{"formula": "non-crystalline HfO₂ with 6.7 surface OH groups per square nanometer", "case": "trichloro(cyclopentadienyl)hafnium adsorbed on a full inhibitor layer of aniline (bound by aniline + OH* → C6H6N* + H2O; 4.2 per nm²), less one molecule per cell,, A = 1.19 nm² per cell", "xc": "transition-state theory on optB88-vdW//r²SCAN+rVV10", "remark": "not checked against measurements; one patch of a glass that a learned potential made; with estimated vibrations", "Arrhenius E_a for molecular desorption at 250 °C [eV]": 0.84, "150 °C rate constant for desorption as the intact molecule, as log10(k/s⁻¹)": 7.7, "250 °C rate constant for desorption as the intact molecule, as log10(k/s⁻¹)": 9.7, "350 °C rate constant for desorption as the intact molecule, as log10(k/s⁻¹)": 10.9}
{"formula": "clean W(110) surface", "case": "MoO2Cl2 adsorbed on a full inhibitor layer of ethanol (bound by EtOH → C2H5O* + ½ H2; 6.7 per nm²), less one molecule per cell,, A = 1.48 nm² per cell", "xc": "transition-state theory on rev-vdW-DF2//r²SCAN+rVV10", "remark": "not checked against measurements; it binds more strongly between the inhibitors; the adsorbed precursor is ionized, so this holds only at about one per cell; the reference layer relaxed to a lower form; with estimated vibrations", "Arrhenius E_a for molecular desorption at 400 °C [eV]": 0.56, "250 °C rate constant for desorption as the intact molecule, as log10(k/s⁻¹)": 11.0, "400 °C rate constant for desorption as the intact molecule, as log10(k/s⁻¹)": 12.2, "550 °C rate constant for desorption as the intact molecule, as log10(k/s⁻¹)": 13.0}